1. ClNZr, atomically thin sheet, in-plane uniaxial ε = +1.5%, ⊥ shortest lattice translation, other dimensions kept constant: PBE0@PBE electron affinity 3.95 eV